A neutral I vacancy in Ac3 I1 O4 [P4/mmm] (32-atom cell, chemical potentials of the pure elements) was studied in r2SCAN+D3(BJ), where its defect formation enthalpy ΔH<sub>f</sub> equals 4.5 eV.

Within DFT (LDA), vacancy-ordered double perovskite rubidium hexachlorozirconate [Fm-3m] is found to have a theoretical maximum bandgap in the neighbourhood of the Fermi energy of 3.411 eV and a theoretical highest occupied to lowest unoccupied eigenvalue gap of 3.411 eV.

the O1 Si1 Ti3(110) surface [Cmcm] (t<sub>film</sub> = 11.9 Å) was studied in DFT (r2SCAN), where its specific surface energy equals 2.2 J/m^2.

the F4 Li1 Mn1(010) surface [P2<sub>1</sub>/c] (t<sub>film</sub> = 9.3 Å) was studied in r2SCAN+rVV10, where its net magnetization equals 0.7 μB per atom.

Sb replacing Ta in Mo1 Nb2 S8 Ta1 [P-6m2] (substitution level 1/4) was studied in rVV10 (remark: doubtful), where its total spin magnetic moment of the cell equals 2.811 Bohr magnetons.

A neutral Ti-on-Zn antisite (next to 1 Ti, 6 Zn and 7 Zr) in Ti1 Zn6 Zr5 [Cmmm] (cell size N<sub>atoms</sub> = 36) was studied in DFT-PBEsol, where its DOS within ~0.4 eV of E<sub>F</sub> equals 0.762 states/eV per atom.

Pb replacing As in As1 Cu3 Te4 [Pmn2<sub>1</sub>] (substitution level 1/4) was studied in r2SCAN+SOC (remark: doubtful: it includes the strain energy of another functional's geometry), where its substitutional energy equals -0.5 eV.

The (100) surface of CsGaP [Immm] (5.8 Å film) was studied in r2SCAN+D3(BJ)-ATM+SOC (remark: doubtful: the run may have ended in a false, metastable or unconverged electronic or spin state), where its work function Φ equals 3.1 eV.

Co5 Ta1 Ti6 [Immm] was studied in DFT-PBEsol, where its compression modulus equals 177 GPa.

ordered CdS<sub>0.4</sub>Se<sub>0.6</sub> [I-4m2] was studied in PBEsol0, where its theoretical maximum bandgap in the neighbourhood of the Fermi energy equals 2.134 eV and its theoretical highest occupied to lowest unoccupied eigenvalue gap equals 2.134 eV.

Within GFN1-xTB (tight binding), ordered InAs<sub>0.2</sub>P<sub>0.6</sub>Sb<sub>0.2</sub> [P1] is found to have a v<sub>L</sub> (polycrystal) of 4.049 km/s, a transverse acoustic velocity v<sub>T</sub> in polycrystalline form of 1.883 km/s and a Debye temperature (elastic) of 207.7 K.

Cr substituting for Ta in Ta2O5 [Pmmn] (6.25% Cr) was studied in r2SCAN+rVV10 (remark: doubtful: differences from other cells or methods may come from unequal k-meshes, smearings or other settings), where its maximum local spin moment equals 0.942 Bohr magnetons.

Cl replacing vanadium (site 3 of 3) in pentavanadium octasulfide [C2/m] (substitution level 1/10) was studied in hybrid DFT (HSE06) (remark: doubtful: the cell isn't fully relaxed), where its substitutional energy equals 4.0 eV.

Within HSEsol, the Rh3 V2(001) surface [Immm] (t<sub>film</sub> = 13.7 Å) is found to have a theoretical E<sub>g</sub> of 0.0 eV.

Within DFT (LDA), A15 V<sub>3</sub>Sn is found to have a theoretical E<sub>g</sub> of 0.0 eV. As measured, it has a band gap of 0 eV (A15, a metal, no gap).

A neutral P-on-Ga antisite (site 3 of 5) in Ga5 N3 P2 [R3m] (30-atom cell, chemical potentials of the pure elements) was studied in DFT (r2SCAN), where its defect formation enthalpy ΔH<sub>f</sub> equals 1.7 eV.

Al5 Cu1 Ni2 [R3m] was studied in BEEF-vdW, where its DOS within ~0.4 eV of E<sub>F</sub> equals 0.448 states/eV per atom.

the Cs5 F4 H1(110) surface [I4/m] (t<sub>film</sub> = 20.1 Å) was studied in hybrid DFT (HSE06), where its specific surface energy equals 0.2 J/m^2.

Within r2SCAN+rVV10, Co8 Si1 [I4/mmm] (remark: doubtful: it includes the strain energy of another functional's geometry) is found to have a formation enthalpy of -0.1 eV atom⁻¹.

Ni3 Si4 [C2/m] was studied in hybrid DFT (HSE06) (remark: doubtful: it includes the strain energy of another functional's geometry), where its formation enthalpy equals -0.4 eV atom⁻¹.

Br1 C1 Cl1 N2 Sr2 [Cm] was studied in SevenNet-0 (machine-learned potential), where its formation enthalpy equals -1.6 eV atom⁻¹.

ordered Ag<sub>2</sub>Se<sub>0.25</sub>Te<sub>0.75</sub> [P1] was studied in DFT (r2SCAN), where its theoretical maximum bandgap in the neighbourhood of the Fermi energy equals 0.334 eV and its theoretical highest occupied to lowest unoccupied eigenvalue gap equals 0.334 eV.

Within hybrid DFT (HSE06), Au1 Pt5 V4 [P4/mmm] (remark: doubtful: it includes the strain energy of another functional's geometry) is found to have a formation enthalpy of -0.6 eV atom⁻¹.

Within DFT (r2SCAN), the Al2 Cu1 Ti1(11-20) surface [R-3m] (t<sub>film</sub> = 5.6 Å) is found to have a specific surface energy of 1.3 J/m^2.